CeMgPa2O8 (space group I-4m2) by DFT-r2SCAN → r2SCAN gap without the coupling 2.31 eV
Bi3AlTe6 (space group Cmc21) by DFT-r2SCAN → r2SCAN gap without the coupling 0.62 eV
C17H22N2O2 (space group P1) by DFT-r2SCAN → r2SCAN gap without the coupling 3.63 eV
Bi2InGaO6 (space group P21/c) by DFT-r2SCAN → r2SCAN gap without the coupling 3.32 eV
BaGe6N8 (space group Imm2) by DFT-r2SCAN → r2SCAN gap without the coupling 3.44 eV
CsRbSiSe3 (space group C2/m) by DFT-r2SCAN → r2SCAN gap without the coupling 2.54 eV
Ac2ZrP2N6 (space group R-3m) by DFT-r2SCAN → r2SCAN gap without the coupling 2.04 eV
SrPbSiO4 (space group P212121) by DFT-r2SCAN → r2SCAN gap without the coupling 4.21 eV
K2NaYCl6 (space group P21/c) by DFT-r2SCAN → r2SCAN gap without the coupling 5.93 eV
GaIrSe3 (space group Pnma) by DFT-r2SCAN → r2SCAN gap without the coupling 1.60 eV
Rb6BrF5 (space group C2/m) by DFT-r2SCAN → r2SCAN gap without the coupling 5.56 eV
CsZr2(PO4)3 (space group R-3c) by DFT-r2SCAN → r2SCAN gap without the coupling 5.19 eV